DFT results

| compound | space group | system | method | largest atomic spin magnetic moment [μ_B] |
|---|---|---|---|---|
| CsK2Ni3F9 | R-3m | - | PBE+U | 1.830 |
| tetragonal strontium manganese oxide (SrMn4O6) | P-4m2, No. 115 | - | PBE+U | 4.030 |
| Ni2TeSe2O8 | C2/c | - | PBE+U | 1.800 |
| ZrCu3O4 | P2/m | at 1.5 GPa | DFT-HSE06 | 0.731 |
| ReAg2Cl6 | R-3 | -2.4% biaxial strain in the (0001) plane | DFT (LDA) | 2.284 |
| cubic lithium iron fluoride (LiFeF3) | P2_13, No. 198 | - | revPBE | 3.682 |
| tetragonal intermetallic CrNi15Al4 | P4/mmm, No. 123 | - | DFT-PBE | 1.460 |
| orthorhombic potassium copper nickel fluoride (KCuNiF5) | Imma, No. 74 | - | PBE+U | 1.820 |